{"formula": "Ti2AlN", "sg": "#194", "case": "interstitial O (O_i) diffusion, transport along [001], the axis of lowest mobility", "xc": "RPBE + harmonic transition-state theory on rescaled r2SCAN geometries and vibrations", "remark": "not checked against measurements; one saddle of the network is mostly a move of host atoms, with an assumed prefactor", "common logarithm of the diffusion constant in m² s⁻¹ at 100 °C": -73.5, "common logarithm of the diffusion constant in m² s⁻¹ at 400 °C": -43.1, "common logarithm of the diffusion constant in m² s⁻¹ at 800 °C": -29.0, "diffusion activation energy Q (from the slope of the Arrhenius plot at 400 °C) [eV]": 5.05, "log10 D0 (D0 in m²/s, T = 400 °C)": -5.3}
{"formula": "W2C (tungsten semicarbide)", "sg": "#162", "case": "interstitial N (N_i) diffusion, N on the C site with that C atom displaced, slowest direction, along [001]", "xc": "RPBE + harmonic transition-state theory on rescaled r2SCAN geometries and vibrations", "remark": "not checked against measurements; the lowest interstitial has a host atom off its site, which may take a high barrier to reach; in the undisturbed crystal it would dissolve less, bind to vacancies more strongly and perhaps move faster; one saddle of the network is mostly a move of host atoms, with an assumed prefactor; most of the impurity would be trapped at vacancies, so a measured diffusivity would be lower; reaching this path from the most stable site may cost more", "common logarithm of the diffusion constant in m² s⁻¹ at 100 °C": -33.0, "common logarithm of the diffusion constant in m² s⁻¹ at 400 °C": -21.4, "common logarithm of the diffusion constant in m² s⁻¹ at 800 °C": -16.1, "diffusion activation energy Q (from the slope of the Arrhenius plot at 400 °C) [eV]": 1.90, "log10 D0 (D0 in m²/s, T = 400 °C)": -7.2}
{"formula": "TiSi2", "sg": "Cmcm", "case": "N migration by the interstitial mechanism, in the slowest direction, along [010]", "xc": "RPBE + harmonic transition-state theory on rescaled r2SCAN geometries and vibrations", "remark": "not checked against measurements; an unconverged hop may be higher", "common logarithm of the diffusion constant in m² s⁻¹ at 100 °C": -23.8, "common logarithm of the diffusion constant in m² s⁻¹ at 400 °C": -15.8, "common logarithm of the diffusion constant in m² s⁻¹ at 800 °C": -12.0, "diffusion activation energy Q (from the slope of the Arrhenius plot at 400 °C) [eV]": 1.34, "log10 D0 (D0 in m²/s, T = 400 °C)": -5.7}
{"formula": "TiC (titanium monocarbide)", "sg": "#225", "case": "interstitial I (I_i) diffusion, host C pushed off its site and replaced by I in the relaxed initial state", "xc": "RPBE + harmonic transition-state theory on rescaled r2SCAN geometries and vibrations", "remark": "not checked against measurements; the small cell strains the interstitial, raising its energy; the small cell strains the saddle, raising its energy; a lower path may have been missed; most of the impurity would be trapped at vacancies, so a measured diffusivity would be lower", "common logarithm of the diffusion constant in m² s⁻¹ at 100 °C": -73.2, "common logarithm of the diffusion constant in m² s⁻¹ at 400 °C": -43.4, "common logarithm of the diffusion constant in m² s⁻¹ at 800 °C": -29.5, "diffusion activation energy Q (from the slope of the Arrhenius plot at 400 °C) [eV]": 4.96, "log10 D0 (D0 in m²/s, T = 400 °C)": -6.3}